Calculated properties

formula, symmetry, functional, result
CuAgSr2F8, P-1, r2SCAN+U, avg. Bader charge (Ag) 1.25 e; avg. Bader charge (Sr) 1.74 e; avg. Bader charge (Cu) 1.40 e; avg. Bader charge (F) -0.76 e
La3Pt2ZnIn3, P-62m, r2SCAN, avg. Bader charge (La) 1.48 e; avg. Bader charge (Pt) -1.61 e; avg. Bader charge (Zn) -0.53 e; avg. Bader charge (In) -0.23 e
IrMg, C2/m, r2SCAN, avg. Bader charge (Mg) 1.60 e; avg. Bader charge (Ir) -1.60 e
V4MgO10, Pmm2, r2SCAN+U, avg. Bader charge (Mg) 1.79 e; avg. Bader charge (V) 2.23 e; avg. Bader charge (O) -1.07 e